DFT results

According to r2SCAN, rhombohedral Ba₂Ni₂In (space group R3̄m) (at p = 2 GPa) (remark: without LO-TO splitting) has an ω_max(Γ) of 230 cm⁻¹.

At the r2SCAN level, PdGe (space group P213) (remark: without LO-TO splitting) shows an ω_max(Γ) of 166 cm⁻¹.

According to PBEsol, cubic MgHfPtZn (space group F4̄3m) (at p = 10 GPa) (remark: without LO-TO splitting) has an ω_max(Γ) of 303 cm⁻¹.

At the PBEsol level, cubic MgSrRh₄ (space group F4̄3m) (remark: without LO-TO splitting) shows an ω_max(Γ) of 273 cm⁻¹.

According to PBEsol, tetragonal Rb₂NaIrCl₆ (space group I4/m) (remark: without LO-TO splitting) has an ω_max(Γ) of 339 cm⁻¹.

According to PBEsol, Cr5Al (space group P4/mmm) (remark: doubtful; without LO-TO splitting) has an ω_max(Γ) of 362 cm⁻¹.

According to r2SCAN, cubic CdSiF₆ (space group Fm3̄m) (remark: without LO-TO splitting) has an ω_max(Γ) of 725 cm⁻¹.

According to SevenNet-l3i5 (machine-learned potential), monoclinic ordered CuGaSe₁.₅Te₀.₅ (space group C2) (shear strain of +2.4% between the [100] and [010] directions) (remark: without LO-TO splitting) has an ω_max(Γ) of 226 cm⁻¹.

According to HSE03, tetragonal Mo₂IrSi₃ (space group P4/mmm) ((110) in-plane biaxial strain of +2%) (remark: without LO-TO splitting) has an ω_max(Γ) of 366 cm⁻¹.

At the HISS level, rhombohedral KCO₃ (space group R3̄c) (remark: without LO-TO splitting) shows an ω_max(Γ) of 1491 cm⁻¹.

At the r2SCAN level, trigonal NaMgAuF₆ (space group P312) (remark: doubtful: the cells may be in different spin or electronic states, so their differences needn't come from the stated change; without LO-TO splitting) shows an ω_max(Γ) of 445 cm⁻¹.

According to HSE06, B2 CoFe (remark: without LO-TO splitting) has an ω_max(Γ) of 275 cm⁻¹.